Calculated properties

compound & space group & case & functional & remark & result \\
\hline
GaAlP2 & #115 & +1.5% uniaxial strain parallel to [100] & GFN1-xTB (tight binding) & - & energy relative to the unstrained cell 1.516 meV/atom; uniaxial stress, positive in tension 1.468 GPa \\
Si2AsN3 & #4 & - & rev-vdW-DF2 & - & hole mass (harmonic mean over directions) 0.771 m_e \\
AgZn3InS5 & #1 & pressurized to 3 GPa & TM & - & computed band gap 1.52 eV \\
Ta4CrRu3N4 & I4mm & - & r2SCAN & - & density of states within about 0.4 eV of the Fermi level 0.641 states/eV per atom; highest zone-centre vibration of the computed cell 652.9 cm⁻¹; energy of mixing from TaCrN and TaRuN in the P4/nmm structure 23.71 meV/atom \\
1T-SiTe2 & - & [11-20] axis strained by +2%, remaining dimensions unchanged & optB88-vdW & - & mean Fermi velocity 4.226 10⁵ m/s; energy relative to the unstrained cell 2.883 meV/atom; uniaxial stress, positive in tension 1.467 GPa \\
Li2AuSi & #216 & - & r2SCAN & - & computed band gap 0.00 eV \\
NaBrCl2 & R-3m & - & LDA & - & hole mass (harmonic mean over directions) 1.373 m_e \\
CaAgSeCl & #166 & under biaxial strain of -1.5% in the (0001) plane & rVV10 & - & volume 24.7 Å³ per atom \\
Pb6S5 & C2/m & - & revTPSS & - & density of states within about 0.4 eV of the Fermi level 0.188 states/eV per atom \\
ZrHfRu2 & #225 & - & MACE-MPA-0 (machine-learned potential) & - & formation energy -0.73 eV per atom \\
BaNi2Cd & #166 & - & r2SCAN & without LO-TO splitting & highest zone-center phonon frequency 224 cm⁻¹ \\
Ni6BSn2 & Fm-3m & - & HSE06 & - & bulk modulus 179 GPa \\
NaKSe & F-43m & - & r2SCAN+D3(BJ) & - & formation energy -1.24 eV per atom \\
TaGaAl2 & #139 & - & HSE06 & without LO-TO splitting & highest zone-center phonon frequency 367 cm⁻¹ \\
LuGaF6 & R-3 & - & SevenNet-0 (machine-learned potential) & without LO-TO splitting & highest zone-center phonon frequency 615 cm⁻¹ \\
CsErS2 & #166 & - & r2SCAN50 & - & largest spin moment on one atom 3.017 μB \\